DFT results

Rh substituting for one Si atom in the outermost atomic layer of Si-terminated IrSi(011) (indexed with b < a < c) was studied in rev-vdW-DF2, where its vertical position of Rh above the clean surface's outermost atoms equals 0.34 Å, its distance of Rh from the ideal lattice position equals 0.45 Å, its nearest-neighbor Rh–Si distance equals 2.47 Å, its nearest-neighbor Rh–Ir distance equals 2.55 Å, its net charge on rhodium (Bader partitioning) equals -0.10 e and its maximum atomic displacement d_max in the host equals 0.25 Å.
Within rev-vdW-DF2, a single Rh-for-Ta substitution 1.2 Å under the terminating Si plane of TaSi2(10-12) is found to have a vertical position of Rh above the clean surface's outermost atoms of -1.48 Å, a distance of Rh from the ideal lattice position of 0.30 Å, a nearest-neighbor Rh–Si distance of 2.43 Å, a nearest-neighbor Rh–Ta distance of 2.97 Å, a net charge on rhodium (Bader partitioning) of -0.85 e and a maximum atomic displacement d_max in the host of 0.45 Å.